{"compound": "I3 Re1", "space_group": "P2_1/m", "system": "W-on-Re substitution (7-fold site), 1 out of 6", "method": "r2SCAN+rVV10", "unit-cell edge length a [Å]": 8.827, "length of lattice vector b [Å]": 11.47, "c [Å]": 9.268, "average distance from the impurity site to the 7 nearest atoms [Å]": 2.716, "volume change per atom [%]": 0.145}
{"compound": "Ga1 In5 P4 Sb2", "space_group": "Cm", "method": "MS-PBEl", "remark": "doubtful: it includes the strain energy of another functional's geometry", "formation energy referenced to the Cm phases of Ga3P2Sb and In3P2Sb [meV/atom]": 7.868}